Computed values

Crystal, Space group, Case, Theory, Remark, Isotropic component of the aluminum-27 hyperfine interaction [MHz], Axial part b of the aluminum-27 hyperfine interaction (A∥ = A_iso + 2b) [MHz]
θ-aluminum oxide, "C2/m, #12", "complex of a vacant oxygen site and a vacant aluminum site, charge +2, spin 3/2, on the Al site with 4 O at a mean 1.77 Å and the O site with 3 Al at a mean 1.83 Å, about Cs symmetry, nucleus: Al with 6 O at 1.85 to 2.02 Å, 1.91 Å from the atom with the most spin, mean of 2 alike", PBEsol on HSE06 geometries, the ground state is unsure; the isotropic part lacks core polarization, -7.92, 0.40
2H-aluminum nitride, -, "nitrogen-on-aluminum antisite, charge -1, spin 1/2, about Cs symmetry, nucleus: Al with 4 N at 1.89 to 1.90 Å, 5.89 Å from the atom with the most spin, mean of 2 alike", HSE, the isotropic part lacks core polarization, 2.46, 0.23